Simulation summary

| Crystal | Space group | Case | Theory | Density of states N(E) averaged over approximately EF ± 0.2 eV [states/eV per atom] |
|---|---|---|---|---|
| intermetallic TaAl (110) surface | P4/mmm | 6.0 Å thick | GGA-PBE | 0.686 |
| Al | - | (0001) film, about 12 Å thick, with In for the outermost Al | r2SCAN meta-GGA | 0.446 |
| tetragonal Pt2Si (100) surface | - | 9.8 Å thick | GGA-PBEsol | 0.420 |
| Ge2PbSi | P3m1 | - | optB88-vdW | 0.199 |